BaSbTe3 (P2_12_12_1) by hybrid DFT (HSE06) → calculated direct band gap 0.85 eV, calculated SOC-corrected band gap 0.55 eV, calculated lowest direct bandgap including spin-orbit interaction 0.70 eV
MoO2IBr (Cc) by hybrid DFT (HSE06) → calculated direct band gap 1.01 eV, calculated SOC-corrected band gap 0.74 eV, calculated lowest direct bandgap including spin-orbit interaction 0.88 eV
Pd2GdNaF8 (I422) by hybrid DFT (HSE06) → calculated direct band gap 3.36 eV
CaKAs (P4/nmm) by hybrid DFT (HSE06) → calculated direct band gap 2.34 eV, calculated SOC-corrected band gap 2.13 eV
barium cuprate (Cmcm) by hybrid DFT (HSE06) → calculated direct band gap 3.11 eV
NbMg2N3 (C2/c) by hybrid DFT (HSE06) → calculated direct band gap 3.02 eV, calculated SOC-corrected band gap 2.31 eV
C11H10O4 (P-1) by r²SCAN+rVV10 → calculated direct band gap 2.83 eV
AgCuBr6 (P-1) by r²SCAN+rVV10 → calculated direct band gap 0.43 eV
Al3Sr5F19 (I4/m) by hybrid DFT (HSE06) → calculated direct band gap 9.32 eV, calculated SOC-corrected band gap 9.30 eV
CaSrAsBr (R3m) by hybrid DFT (HSE06) → calculated direct band gap 2.18 eV, calculated SOC-corrected band gap 2.02 eV
TcAg3Br7 (Cm) by hybrid DFT (HSE06) → calculated direct band gap 1.96 eV
YbP5 (P21) by hybrid DFT (HSE06) → calculated direct band gap 0.52 eV
CdGe3Br8 (R-3m) by hybrid DFT (HSE06) → calculated direct band gap 3.30 eV, calculated SOC-corrected band gap 3.20 eV
GaPm2SbO7 (Imma) by DFT (r2SCAN) (remark: 4f levels left out) → calculated direct band gap 3.19 eV, calculated SOC-corrected band gap 3.11 eV, calculated lowest direct bandgap including spin-orbit interaction 3.19 eV
K2NiTiS4 (C2/c) by hybrid DFT (HSE06) → calculated direct band gap 2.48 eV
CrBON (Pmc2_1) by hybrid DFT (HSE06) → calculated direct band gap 2.43 eV